Simulation summary

Within r2SCAN on r2SCAN+rVV10 geometries, a surface Si atom (bonded to 3 O, and to F of the adsorbate; 1.7 Å below the adsorbate-free surface's top heavy atom) beside reacted NF3 (split into FNO (with O from the slab, with no bond to the surface) and 2 × F (on Si)) on dried a-SiO2 with strained, exposed Si atoms and 1.4 free OH groups per nm² (coverage 0.69 per nm²) (remark: one small patch, and a learned potential made the glass; the surface is metastable, as it has a lower form; other products may be lower) is found to have a Si Bader charge (ground state) of 3.23 e and a q_Bader(Si) with the core hole (hole charge included) of 3.48 e. A surface Si atom (bonded to 3 Si, and to Ta of the adsorbate; 0.3 Å below the adsorbate-free surface's top heavy atom) beside intact adsorbed TaF5 on clean Si(100)-p(2×2) surface with asymmetric dimers (coverage 0.85 per nm²) was studied in r2SCAN on r2SCAN+rVV10 geometries (remark: partly dissociated, with a bond stretched by over 18%), where its Si Bader charge (ground state) equals -0.08 e and its q_Bader(Si) with the core hole (hole charge included) equals -1.36 e. Within DFT-r2SCAN, Se on N's site in beta-Si3N4 [P63/m] (charge -3, on the N site with 3 Si at 1.73 to 1.74 Å) is found to have a q_Bader(Si) for one atom 1.4 Å from the defect center of 2.30 e, a mean Bader charge per atom for 2 Si atoms lying 2.1 Å from the defect center of 1.87 e, a q_Bader(Si) for one atom 2.5 Å from the defect center of 2.99 e, a mean Bader charge per atom for 2 N atoms lying 2.6 Å from the defect center of -2.29 e, a mean Bader charge per atom for 2 N atoms lying 2.7 Å from the defect center of -2.27 e and a mean net Bader charge of 2 nitrogen atoms located 3.3 Å from the center of the defect (algebraically lower of 2 site types there) of -2.34 e.